- (11-20) H₂Cd₂O₂BrCl surface in P3m1, 3.7 Å film: GGA-PBEsol computed band gap 3.36 eV
- (10-10) CV₂ surface in P-3m1, 7.5 Å film: GGA-PBEsol mean distance to the nearest neighbour 1.980 Å, distance between the film's outermost nuclei 6.063 Å, shortest distance between two atoms 1.942 Å
- V₂NbTe₆ in C2/m, point defect v_V⁰, 27-atom cell: GGA-PBEsol mean outward shift of the defect site's first shell of neighbours -0.091 Å, largest shift of a host atom 0.430 Å
- ordered In₀.₅Ga₀.₅S₀.₂₅Se₀.₇₅ in P3m1, point defect V_Se⁰ (site 2 of 3), 32-atom cell: PBE+D3(BJ) computed widest gap near the Fermi level 0.354 eV, computed gap between filled and empty levels 0.354 eV
- Sn₃SSe₅, point defect Bi_Se (site 3 of 5) in a sheet, 1 in 15: GGA-PBEsol (remark: doubtful) net spin moment of the cell 1 μB
- (100) ordered ZnSe₀.₈Te₀.₂ surface in I-4m2, 8.1 Å film: BLYP+D3(BJ) surface energy 0.70 J/m2
- InGa₄AlN₆ in Cm, point defect V_Ga⁰ (site 4 of 4), 36-atom cell, from the pure elements: PET-OMat-S (machine-learned potential) formation energy 6.99 eV
- Mn2ZnAl in P4/mmm, (110) surface, 3.8 Å film: GGA-PBEsol density of states within about 0.2 eV of the Fermi level 1.071 states/eV per atom, spin polarisation near the Fermi level -50.96 %, largest spin moment on one atom 3.147 μB
- Sb4S3Se3 in Pmc21, sheet, 1 layer: PBE+D3(BJ) mean distance to the nearest neighbour 2.572 Å, height between the outermost atoms 6.781 Å, lattice constant a 3.895 Å, lattice constant b 9.332 Å
- VS₂ in P-3m1: r2SCAN+rVV10 volume 17.1 Å³/atom
- ordered ZrTe₀.₅Se₁.₅, free-standing 2D crystal: GGA-PBEsol mean distance to the nearest neighbour 2.709 Å, height between the outermost atoms 3.779 Å, lattice constant a 7.527 Å, mean distance from Te to its 3 nearest neighbours 2.879 Å, mean distance from Se to its 3 nearest neighbours 2.675 Å
- InGaSSe in R3m: PET-OMat-S+D3(BJ) (machine-learned potential) formation energy -0.54 eV/atom
- ordered Mg₀.₅Zn₀.₅Se₀.₂₅Te₀.₇₅ in Pm: PET-OMAD-S (machine-learned potential) shear modulus (Hill average) 16.51 GPa, Young's modulus (Hill average) 43.81 GPa, highest zone-centre vibration of the computed cell 291.3 cm⁻¹
- (11-20) ScGaAlN₃ surface in P3m1, 6.1 Å film: GGA-PBE surface energy 2.00 J/m2
- (111) Nb surface, 7.6 Å film: rev-vdW-DF2 density of states within about 0.2 eV of the Fermi level 1.105 states/eV per atom
- ordered Ge₀.₅SiSn₀.₅C in P3m1: r²SCAN lattice constant a 3.499 Å, lattice constant c 8.802 Å